ordered Rb₀.₂₅K₀.₇₅GaH (Pm) by DFT-r2SCAN → V/N 22 Å3/atom
Ru-Pt compound RuPt (R3̄m) by PET-OMat-S (machine-learned potential) → V/N 15 Å3/atom
Cs₂RbMg₁₂As₉ (cesium rubidium magnesium arsenide) (Cmmm) by SevenNet-0 (machine-learned potential) → V/N 27 Å3/atom
Co-Cu-Al compound Co₂Cu₃Al₂ (C2/m) by DFT-r2SCAN → V/N 12 Å3/atom
HfZr2C3 (P-3m1) by DFT-PBEsol → V/N 13 Å3/atom
ordered PbS₀.₂Se₀.₄Te₀.₄ (C2/m) by DFT-r2SCAN → V/N 31 Å3/atom
ZrCoCu2 (I4/mmm) by EAM (force field) (remark: doubtful: it relaxed to a cell whose proportions differ from the given one's by over 8%) → V/N 14 Å3/atom
Li₄CaSb₂ (lithium calcium antimonide) (R3̄m) by PET-MAD-S 1.6 (machine-learned potential) → V/N 22 Å3/atom
ordered LiBiSe₀.₇₅S₀.₂₅ (Cm) by SOGGA → V/N 25 Å3/atom
Na₅LiO₆ (sodium lithium oxide) (R32) by MACE-MPA-0+D3(BJ) (machine-learned potential) → V/N 13 Å3/atom
CdHgMg2SSe3 (Cm) by DFT-r2SCAN → V/N 27 Å3/atom
TlMnSbI6 (P312) by DFT-r2SCAN → V/N 43 Å3/atom
VHf2SeS5 (Cm) by rVV10 → V/N 22 Å3/atom
La₂Fe₄AsPN₂ (Amm2) by DFT-PBEsol (remark: doubtful: it relaxed to a cell whose proportions differ from the given one's by over 8%) → V/N 14 Å3/atom
NbMo2S5Se (Cm) by rev-vdW-DF2 → V/N 19 Å3/atom
La3NdS4F4 (I4mm) by SevenNet-0 (machine-learned potential) → V/N 19 Å3/atom
V-Fe compound V₆Fe₇ (R3̄m) by DFT-r2SCAN (remark: doubtful) → V/N 12 Å3/atom
Mn₄CoTe₆ (manganese cobalt telluride) (R3̄) by DFT-r2SCAN (remark: doubtful) → V/N 25 Å3/atom
ZrHf₂Se₃S₃ (Cm) by rev-vdW-DF2 → V/N 24 Å3/atom
Ag₂Au₂AsP₃O₈ (Pm) by rev-vdW-DF2 → V/N 16 Å3/atom
Li2SiSe2S (Cmc21) by DFT-r2SCAN → V/N 22 Å3/atom
ordered Zr₀.₅Ti₀.₅SeS (P2/m) by r2SCAN+D3(BJ) → V/N 22 Å3/atom
CaPdNiP₂ (calcium palladium nickel phosphide) (I4̄m2) by MACE-MPA-0 (machine-learned potential) → V/N 16 Å3/atom
Ta7NbAu4 (I4mm) by DFT-HSE06 → V/N 18 Å3/atom
GaGe₂Sb (I4̄2d) by SG4 → V/N 26 Å3/atom
Ca-Pd-In compound Ca₂Pd₂In (C2/c) by DFT-r2SCAN → V/N 23 Å3/atom
Ca2Cu2Si (C2/c) by DFT-PBEsol → V/N 19 Å3/atom
Ca-Ir-Rh compound Ca₂IrRh₃ (R3̄m) by PET-OMAD-S (machine-learned potential) → V/N 17 Å3/atom
Zr4CoPt (I422) by r2SCAN+rVV10 → V/N 19 Å3/atom
RbK₂TiCl₆ (rubidium potassium titanium chloride) (R3̄) by DFT-r2SCAN → V/N 31 Å3/atom
Y-Cu compound Y₃Cu₂ (Cmmm) by DFT-r2SCAN → V/N 24 Å3/atom
CaP₂ (calcium phosphide) (P2₁/m) by HISS → V/N 20 Å3/atom